Calculated properties

When thermal ALD of Mo on Mo(110) from MoF5, then HCOOH (doses: 10 Pa for 2 s then 100 Pa for 10 s, with 5 s purges) is calculated with a mean-field microkinetic model on rev-vdW-DF2 (worse than guessing on published processes) (remark: this model missed its lab check; saturation is unsure, as dense layers rebuild the surface; rests on which adsorbates are assumed to crowd each other; by-products leave only because the model's crowding weakens their binding), the onset temperature of the ALD window in a scan from 50 to 400 °C is 50 °C. We ran a mean-field microkinetic model on optB88-vdW//rev-vdW-DF2 (worse than guessing on published processes) on thermal ALD of IrSi on Si-terminated IrSi(011) (b < a < c setting) using IrCl(CO)3 followed by SiH2Cl2 (doses: 10 Pa for 2 s then 100 Pa for 10 s, with 5 s purges) (remark: this model missed its lab check; growth from the precursor alone may be false; the model has no sink for the precursor's carbon, so any that stays limits growth; some by-products' volatility is assumed; saturation is unsure, as dense layers rebuild the surface; a dose's limit may be the assumed depth at some temperatures) and found that its onset temperature of the ALD window in a scan from 50 to 400 °C is 300 °C. When thermally activated (plasma-free) ALD of CoSi2 on CoSi2(111) with Si termination, exposures in the order Co2(CO)8, SiH4, H2 (doses: 10 Pa for 2 s then 100 Pa for 10 s then 100 Pa for 10 s, with 5 s purges) is calculated with a mean-field microkinetic model on RPBE//rev-vdW-DF2 (worse than guessing on published processes) (remark: this model missed its lab check; growth from the precursor alone may be false; the model has no sink for the precursor's carbon, so any that stays limits growth), the onset temperature of the ALD window in a scan from 50 to 400 °C is 300 °C. When thermal ALD of Ir on Ir(111) from IrCl3, then B2H6 (doses: 10 Pa for 2 s then 100 Pa for 10 s, with 5 s purges) is calculated with a mean-field microkinetic model on rev-vdW-DF2 (worse than guessing on published processes) (remark: this model missed its lab check; saturation is unsure, as dense layers rebuild the surface; the film may be impure; near this end, growth may be false, as a reactant would probably just condense), the onset temperature of the ALD window in a scan from 50 to 400 °C is 100 °C and the atomic layer deposition window, upper temperature (scanned 50–400 °C) is 250 °C. When thermal ALD of Rh on Rh(111) from Rh(C2H4)2(acac), then O2, then NH3 (doses: 10 Pa for 2 s then 100 Pa for 10 s then 100 Pa for 10 s, with 5 s purges, acac: acetylacetonate) is calculated with a mean-field microkinetic model on optB88-vdW//rev-vdW-DF2 (worse than guessing on published processes) (remark: this model missed its lab check; depends on steps whose barriers are unknown; the model has no sink for the precursor's carbon, so any that stays limits growth), the onset temperature of the ALD window in a scan from 50 to 400 °C is 125 °C. We ran a mean-field microkinetic model on rev-vdW-DF2 (worse than guessing on published processes) on thermal ALD of Ru on Ru(0001) using sequential CpRu(CO)2Me, O3 and H2 pulses (doses: 10 Pa for 2 s then 100 Pa for 10 s then 100 Pa for 10 s, with 5 s purges) (remark: this model missed its lab check; the model has no sink for the precursor's carbon, so any that stays limits growth; rests on which adsorbates are assumed to crowd each other; the precursor may go on decomposing, so the real window may end far lower; the film may be impure) and found that its onset temperature of the ALD window in a scan from 50 to 400 °C is 225 °C. When thermal ALD of Co on Co(0001) from Co(CO)3(NO), then NH3, then H2 (doses: 10 Pa for 2 s then 100 Pa for 10 s then 100 Pa for 10 s, with 5 s purges) is calculated with a mean-field microkinetic model on rev-vdW-DF2 (worse than guessing on published processes) (remark: this model missed its lab check; may miss an oxide, with no Hubbard U; the model has no sink for the precursor's carbon, so any that stays limits growth; rests on which adsorbates are assumed to crowd each other; the precursor may go on decomposing, so the real window may end far lower; the film may be impure), the onset temperature of the ALD window in a scan from 50 to 400 °C is 200 °C. When NiSi growth by thermal ALD from the tetramethylethylenediamine complex Ni(tmeda)Cl2 followed by Si3H8 on a NiSi(111) surface terminated by both Ni and Si (doses: 10 Pa for 2 s then 100 Pa for 10 s, with 5 s purges, tmeda: tetramethylethylenediamine) is calculated with a mean-field microkinetic model on r2SCAN+rVV10//rev-vdW-DF2 (worse than guessing on published processes) (remark: this model missed its lab check; growth from the precursor alone may be false; the model has no sink for the precursor's carbon, so any that stays limits growth; some by-products' volatility is assumed; the precursor may be bound too weakly, as this method favours another spin), the onset temperature of the ALD window in a scan from 50 to 400 °C is 175 °C. We ran a mean-field microkinetic model on optB88-vdW//rev-vdW-DF2 (worse than guessing on published processes) on thermal ALD of MoSi2 on Si-terminated hexagonal MoSi2(10-11) from MoF6, then SiH4, then H2 (doses: 10 Pa for 2 s then 100 Pa for 10 s then 100 Pa for 10 s, with 5 s purges) (remark: this model missed its lab check; some by-products' volatility is assumed; saturation is unsure, as dense layers rebuild the surface; a dose's limit may be the assumed depth at some temperatures; near this end, the outcome rests on a by-product's vapour pressure, which is very unsure) and found that its onset temperature of the ALD window in a scan from 50 to 400 °C is 175 °C. When thermal ALD of PtSi on Si-terminated PtSi(011) (b < a < c setting) using PtF6 followed by Si2H6 (doses: 10 Pa for 2 s then 100 Pa for 10 s, with 5 s purges) is calculated with a mean-field microkinetic model on optB88-vdW//rev-vdW-DF2 (worse than guessing on published processes) (remark: this model missed its lab check; some by-products' volatility is assumed; saturation is unsure, as dense layers rebuild the surface; a dose's limit may be the assumed depth at some temperatures; near this end, the outcome rests on a by-product's vapour pressure, which is very unsure), the onset temperature of the ALD window in a scan from 50 to 400 °C is 150 °C. When RhSi growth on the Si-terminated (011) surface of MnP-type RhSi (lattice parameters b < a < c) by thermal ALD with Rh(CH2CHCH2)(CO)2 first and Si2H6 second (doses: 10 Pa for 2 s then 100 Pa for 10 s, with 5 s purges) is calculated with a mean-field microkinetic model on RPBE//rev-vdW-DF2 (worse than guessing on published processes) (remark: this model missed its lab check; growth from the precursor alone may be false; the model has no sink for the precursor's carbon, so any that stays limits growth), the onset temperature of the ALD window in a scan from 50 to 400 °C is 125 °C. We ran a mean-field microkinetic model on rev-vdW-DF2 (worse than guessing on published processes) on the three-pulse thermal ALD process for NiAl with NiCl2 first, Al(CH3)3 second and H2 third on Al- and Ni-co-terminated NiAl(110) (doses: 10 Pa for 2 s then 100 Pa for 10 s then 100 Pa for 10 s, with 5 s purges) (remark: this model missed its lab check; growth from the precursor alone may be false; the film may be impure; a dose's limit may be the assumed depth at some temperatures) and found that its onset temperature of the ALD window in a scan from 50 to 400 °C is 350 °C and its atomic layer deposition window, upper temperature (scanned 50–400 °C) is 375 °C.